1. GaAl4N2P3 (I-4m2), +1% uniaxial strain along [001]: DFT-PBEsol volume 15.7 Å³ per atom